formula & symmetry & theory & result \\
\hline
CaAl$_{2}$Si$_{2}$ & P$\bar{3}$m1, #164 & r²SCAN & bulk modulus 67 GPa \\
Nd2Ti3O8Br2 & Pbcn & r²SCAN+rVV10 & volume 14.8 Å³/atom \\